DFT results

Na2SeO [P4/mmm], neutral vacant selenium site (VSe), 32-atom host supercell, chemical potentials taken from the elemental phases | SevenNet-l3i5 (machine-learned potential) | formation energy: 0.08 eV
SnSi5 [P3m1], arsenic on the tin site (AsSn), sublattice concentration 1/4 | DFT (PBEsol) | substitution energy: -0.17 eV
YVSi2 [Pmc21], (010) surface, 16.1 Å film | DFT (PBE) | work function: 3.18 eV
Si4C2SnGe [Pm] | GFN1-xTB (tight binding) (remark: doubtful: the gap is so narrow that the bands may be inverted) | hole mass (harmonic mean over directions): 0.464 m_e
BaCd2CSe [P3m1], iodine on the selenium site (ISe), biaxially strained by -1% in the ordered crystal's own (0001) plane, 1 out of 6 | PBEsol+D3 (remark: doubtful) | net spin moment of the cell: 0.004 μB | largest spin moment on one atom: 0.000 μB
Li2Si [R-3m], silver on the lithium site (AgLi) (13-fold site), x_Ag = 6.25% | revPBE+D3(BJ) | density of states within about 0.4 eV of the Fermi level: 0.186 states/eV per atom
Mn5O8 [C2/m], neutral O interstitial, 26-atom cell | r2SCAN meta-GGA (remark: doubtful: this method may have relaxed the cell to another structure than the given one) | net spin moment of the cell: 2 μB | largest spin moment on one atom: 3.799 μB
HfZrGeSnO8 [I-4], neutral hydrogen interstitial (H(i)), cell size N_atoms = 24 | HSE06@PBE (remark: doubtful) | theoretical widest gap near the Fermi level: 2.471 eV